Computed values

formula  system  theory  remark  result
a-InGaO (In:Ga = 3:1)  O atom (bonded to 2 In and 1 Ga at 1.80 to 2.10 Å), defect-free, melt-quenched sample 2  DFT-r2SCAN  such values missed their lab check; a learned potential made the glass  C_Q(¹⁷O) 5.04 MHz; η (EFG) 0.76
a-InGaZnO$_4$ model prepared by cooling at 3 K/ps  O atom (bonded to 3 In and 1 Ga at 1.89 to 2.31 Å), defect-free, melt-quenched sample 5  HSE06 on r²SCAN geometries  such values missed their lab check; a learned potential made the glass  C_Q(¹⁷O) 3.09 MHz
non-crystalline In–Ga–Zn oxide with [In]:[Ga]:[Zn] = 10:1:1  O atom (bonded to 4 In at 2.10 to 2.27 Å), defect-free, melt-quenched sample 2  LAK on r²SCAN geometries  such values missed their lab check; a learned potential made the glass  C_Q(¹⁷O) -2.28 MHz
amorphous In-Ga-Zn oxide (In:Ga:Zn = 4:2:3)  O atom (bonded to 3 In and 1 Zn; 3.43 Å from the defect) at interstitial H (charge -1; as a hydroxyl; nearest metals Ga at 2.4 Å, Zn at 2.5 Å, Ga at 2.8 Å, Ga at 2.9 Å and In at 3.0 Å)  HSE06 on r²SCAN geometries  such values missed their lab check; a learned potential made the glass; it may ionize in a larger cell; metals trap two of the electrons, and in HSE06 such forms are almost never as stable as charge +1; includes a lasting rearrangement of the glass  C_Q(¹⁷O) 2.19 MHz
a-GaZnO (Ga:Zn = 1:1)  O atom (bonded to 1 Ga and 2 Zn; 3.39 Å from the defect) at an O vacancy (charge +2; the missing O was bonded to 2 Ga and 1 Zn; nearest metals Zn at 2.7 Å, Ga at 2.7 Å, Ga at 3.1 Å, Zn at 3.7 Å and Ga at 3.8 Å)  DFT-r2SCAN  such values missed their lab check; a learned potential made the glass  C_Q(¹⁷O) 4.21 MHz; η (EFG) 0.72
non-crystalline In–Ga–Zn oxide with [In]:[Ga]:[Zn] = 5:1:6  O atom (bonded to 1 In and 3 Zn at 1.91 to 2.29 Å), defect-free, melt-quenched sample 2  LAK on r²SCAN geometries  such values missed their lab check; a learned potential made the glass  C_Q(¹⁷O) 3.29 MHz
a-GaZnO (Ga:Zn = 2:1)  O atom (bonded to 2 Ga and 1 Zn; 3.83 Å from the defect) at interstitial H (charge -1; as a hydroxyl; nearest metals Ga at 2.5 Å, Ga at 2.5 Å, Zn at 2.9 Å, Ga at 3.0 Å and Ga at 3.2 Å)  HSE06 on r²SCAN geometries  such values missed their lab check; a learned potential made the glass; metals trap two of the electrons, and in HSE06 such forms are almost never as stable as charge +1; includes a lasting rearrangement of the glass  C_Q(¹⁷O) 5.04 MHz
non-crystalline In–Ga–Zn oxide with [In]:[Ga]:[Zn] = 1:1:2  O atom (of a hydroxyl; neighbours Zn at 1.93 Å (which has 4 O), Ga at 1.99 Å (5 O); H at 0.991 Å; 0.99 Å from the defect) at interstitial H (charge -1; as a hydroxyl; nearest metals Zn at 2.3 Å, Zn at 2.3 Å, Ga at 2.5 Å, Ga at 2.8 Å and In at 3.0 Å)  DFT-r2SCAN  such values missed their lab check; a learned potential made the glass; metals trap two of the electrons, and in HSE06 such forms are almost never as stable as charge +1  C_Q(¹⁷O) -4.37 MHz; η (EFG) 0.59
a-InZnO (In:Zn = 1:5)  O atom (of a hydroxyl; neighbours Zn at 2.01 Å (which has 4 O), Zn at 2.03 Å (4 O), Zn at 2.10 Å (4 O); H at 0.977 Å; 0.98 Å from the defect) at interstitial H (charge -1; as a hydroxyl; nearest metals In at 2.3 Å, Zn at 2.4 Å, Zn at 2.5 Å, Zn at 2.5 Å and Zn at 2.6 Å)  HSE06 on r²SCAN geometries  such values missed their lab check; a learned potential made the glass; metals trap two of the electrons, and in HSE06 such forms are almost never as stable as charge +1  C_Q(¹⁷O) -5.59 MHz; η (EFG) 0.13
non-crystalline In–Ga–Zn oxide with [In]:[Ga]:[Zn] = 3:1:2  O atom (bonded to 2 In and 2 Zn; 2.68 Å from the defect) at an O vacancy holding one H (charge -1; as H on metal; the missing O was bonded to 3 In and 1 Zn; nearest metals In at 1.7 Å, In at 2.1 Å, In at 2.5 Å, In at 2.7 Å and Zn at 3.7 Å)  HSE06 on r²SCAN geometries  such values missed their lab check; a learned potential made the glass; it may ionize in a larger cell; metals trap two of the electrons, and in HSE06 such forms are almost never as stable as charge +1  C_Q(¹⁷O) -3.35 MHz
non-crystalline In–Ga–Zn oxide with [In]:[Ga]:[Zn] = 1:3:6  O atom (bonded to 1 In and 3 Zn at 1.89 to 2.22 Å), defect-free, melt-quenched sample 3  DFT-r2SCAN  such values missed their lab check; a learned potential made the glass  C_Q(¹⁷O) 1.91 MHz; η (EFG) 0.41
non-crystalline In–Ga–Zn oxide with [In]:[Ga]:[Zn] = 2:1:1  O atom (bonded to 2 Ga and 1 Zn at 1.84 to 1.97 Å), defect-free, melt-quenched sample 1  LAK on r²SCAN geometries  such values missed their lab check; a learned potential made the glass  C_Q(¹⁷O) 3.54 MHz